First-principles data

cubic HfS2 (hafnium disulfide) (Fd-3m), substitutional fluorine impurity at the sulfur site, under the most favorable growth conditions for the defect; r2SCAN with HSE06 band edges; energy of defect formation with the Fermi level at the gap centre: -0.25 eV
tetragonal BeAl2SiN4 (I-42m), substitutional lithium impurity at the beryllium site, under the most favorable growth conditions for the defect; r2SCAN with HSE06 band edges (remark: further charges may be stable); energy of defect formation with the Fermi level at the gap centre: 1.12 eV
brannerite-type ZnV2O6 (C2/m), interstitial V, in the growth that favours it most; r2SCAN with HSE06 band edges (remark: further charges may be stable); energy of defect formation with the Fermi level at the gap centre: 0.78 eV
2H-gallium(II) sulfide, substitutional phosphorus impurity at the sulfur site, under the most favorable growth conditions for the defect; r2SCAN+rVV10 with HSE06 band edges; energy of defect formation with the Fermi level at the gap centre: 0.90 eV